DFT results

Hf5Zr3N4 (Cm) / PET-OMAD-S (machine-learned potential) / transverse speed of sound in a polycrystal: 2.753 km/s / elastic Debye temperature: 367.0 K
Y6Cu2ZnAg3 (I4mm) / PET-OMAD-S (machine-learned potential) / transverse speed of sound in a polycrystal: 2.111 km/s / elastic Debye temperature: 251.7 K
RbKGeF6 (P3m1, No. 156) / SevenNet-0 (machine-learned potential) / transverse speed of sound in a polycrystal: 1.509 km/s / elastic Debye temperature: 198.2 K
CdHgZn6TeSe7 (Cm, No. 8) / Stillinger-Weber (force field) / transverse speed of sound in a polycrystal: 2.259 km/s / elastic Debye temperature: 258.0 K
LaCu2Au (Cmcm, No. 63) / PET-OMat-S (machine-learned potential) / transverse speed of sound in a polycrystal: 1.599 km/s / elastic Debye temperature: 196.1 K
Li3Ca2Sc3 (Amm2) / DFT (r2SCAN) / transverse speed of sound in a polycrystal: 2.482 km/s / elastic Debye temperature: 277.5 K
Co3NiB4 (Cm, No. 8) / MACE-MPA-0 (machine-learned potential) / transverse speed of sound in a polycrystal: 3.946 km/s / elastic Debye temperature: 659.8 K
La2PtSi (P21/m) / DFT (r2SCAN) / transverse speed of sound in a polycrystal: 1.672 km/s / elastic Debye temperature: 188.8 K
PbCd3SeS3 (Cm, No. 8) / PET-MAD-S 1.6 (machine-learned potential) / transverse speed of sound in a polycrystal: 1.589 km/s / elastic Debye temperature: 177.1 K
CaGaI3 (C2/m) / DFT (PBEsol) / transverse speed of sound in a polycrystal: 1.219 km/s / elastic Debye temperature: 119.0 K
YSc3Ru6Ni2 (R3m, No. 160) / MACE-MPA-0 (machine-learned potential) / transverse speed of sound in a polycrystal: 2.490 km/s / elastic Debye temperature: 329.2 K
ordered AlP0.2As0.8 (Imm2, No. 44) / DFT (PBEsol) / transverse speed of sound in a polycrystal: 3.432 km/s / elastic Debye temperature: 403.4 K
TaTiW2Mo2 (I4/mmm) / EAM (force field) / transverse speed of sound in a polycrystal: 2.795 km/s / elastic Debye temperature: 366.0 K
Rb2InBiBrCl5 (P1, No. 1) / PET-MAD-S 1.6 (machine-learned potential) / transverse speed of sound in a polycrystal: 1.232 km/s / elastic Debye temperature: 125.1 K
HgZnS2 (Cm) / DFT (PBEsol) / transverse speed of sound in a polycrystal: 1.948 km/s / elastic Debye temperature: 232.5 K
Cu3Au2Sn (C2, No. 5) / PET-OMAD-S (machine-learned potential) / transverse speed of sound in a polycrystal: 1.422 km/s / elastic Debye temperature: 194.4 K
La8Pd2Se2SO3 (C2/m, No. 12) / MACE-MPA-0 (machine-learned potential) / transverse speed of sound in a polycrystal: 1.960 km/s / elastic Debye temperature: 229.1 K
Ti3Pt4Si4 (Immm) / DFT (PBEsol) / transverse speed of sound in a polycrystal: 2.806 km/s / elastic Debye temperature: 379.8 K
Cs2TaBrCl3I2 (Fmm2) / DFT (PBEsol) / transverse speed of sound in a polycrystal: 1.142 km/s / elastic Debye temperature: 116.0 K
Ta2V4FeIr (Pm, No. 6) / PET-OMat-S (machine-learned potential) / transverse speed of sound in a polycrystal: 2.824 km/s / elastic Debye temperature: 386.3 K
Pd4PtTe (C2/m, No. 12) / DFT (PBEsol) / transverse speed of sound in a polycrystal: 1.622 km/s / elastic Debye temperature: 218.9 K
TaVPt2 (C2/m, No. 12) / SevenNet-0 (machine-learned potential) / transverse speed of sound in a polycrystal: 1.388 km/s / elastic Debye temperature: 187.6 K
MgMn2Rh3 (P4/mmm, No. 123) / DFT (PBEsol) / transverse speed of sound in a polycrystal: 2.883 km/s / elastic Debye temperature: 401.4 K
Ag2In2Te3Se (C2, No. 5) / PET-MAD-S 1.6+D3(BJ) (machine-learned potential) / transverse speed of sound in a polycrystal: 1.410 km/s / elastic Debye temperature: 149.5 K
In2SbAsS6Se2 (P1, No. 1) / PET-OMAD-S (machine-learned potential) / transverse speed of sound in a polycrystal: 1.488 km/s / elastic Debye temperature: 164.0 K
ZnGa2Po2Te2 (C2) / PET-MAD-S 1.6 (machine-learned potential) / transverse speed of sound in a polycrystal: 1.733 km/s / elastic Debye temperature: 181.0 K
KTlHgSnTe4 (I222) / DFT (r2SCAN) / transverse speed of sound in a polycrystal: 1.340 km/s / elastic Debye temperature: 136.4 K
ordered Zr1.75Ti0.25O (P3m1, No. 156) / SevenNet-l3i5 (machine-learned potential) (remark: doubtful: it relaxed to a cell whose proportions differ from the given one's by over 8%) / transverse speed of sound in a polycrystal: 2.532 km/s / elastic Debye temperature: 342.1 K
Rb2NaLiCu2As2 (Pm, No. 6) / DFT (PBEsol) / transverse speed of sound in a polycrystal: 1.669 km/s / elastic Debye temperature: 186.3 K
ordered Zn0.375Cd0.625S (Cm, No. 8) / Stillinger-Weber (force field) / transverse speed of sound in a polycrystal: 2.751 km/s / elastic Debye temperature: 321.7 K
CaMgCo3O8 (Cm, No. 8) / SevenNet-0 (machine-learned potential) / transverse speed of sound in a polycrystal: 2.730 km/s / elastic Debye temperature: 413.8 K
Ti2Ni12AlGa (I4/mmm, No. 139) / PET-OMat-S (machine-learned potential) / transverse speed of sound in a polycrystal: 3.340 km/s / elastic Debye temperature: 491.9 K